Computed values

| formula | symmetry | case | functional | result |
|---|---|---|---|---|
| NbCoGe (niobium cobalt germanide) | Pnma, No. 62 | (001) surface plane, 7.1 Å thick | r2SCAN | mean distance to the nearest neighbour 2.433 Å; distance between the film's outermost nuclei 5.658 Å; shortest distance between two atoms 2.303 Å |
| Pu2Rh2In | P4/mbm | (100) surface, 7.4 Å film | PBEsol | mean distance to the nearest neighbour 2.703 Å; distance between the film's outermost nuclei 6.120 Å; shortest distance between two atoms 2.673 Å |
| BaSi2 (barium silicide) | - | (010)-cut slab, t ≈ 8 Å, outermost Ba atoms replaced with La | PBEsol | mean distance to the nearest neighbour 2.630 Å; height between the outermost atoms 6.487 Å; distance from a replaced site to the nearest atom of the rest of the film 2.982 Å |
| Sc-Pt-Zn compound ScPt2Zn | I-4m2, No. 119 | (100) surface plane, 5.7 Å thick | r2SCAN | mean distance to the nearest neighbour 2.678 Å; distance between the film's outermost nuclei 3.865 Å; shortest distance between two atoms 2.619 Å |
| Au-Ag-Zn compound Au2Ag3Zn6 | C2/m, No. 12 | (100) surface plane, 18.7 Å thick | r2SCAN | mean distance to the nearest neighbour 2.620 Å; distance between the film's outermost nuclei 16.81 Å; shortest distance between two atoms 2.528 Å |
| Fe3Pt | P63/mmc | (0001) surface, 14.9 Å film | PBEsol | mean distance to the nearest neighbour 2.556 Å; distance between the film's outermost nuclei 12.75 Å; shortest distance between two atoms 2.508 Å |
| Sc-Cu-Al compound Sc3CuAl2 | - | (101)-cut slab, parent-cubic {310} orientation, thickness of about 12 Å, with replacement of the outermost aluminum by indium | PBEsol | mean distance to the nearest neighbour 2.785 Å; height between the outermost atoms 11.37 Å; distance from a replaced site to the nearest atom of the rest of the film 2.960 Å |
| YRh4Ge2 (yttrium rhodium germanide) | P42/mnm, No. 136 | (001) surface plane, 7.7 Å thick | r2SCAN | mean distance to the nearest neighbour 2.508 Å; distance between the film's outermost nuclei 6.045 Å; shortest distance between two atoms 2.425 Å |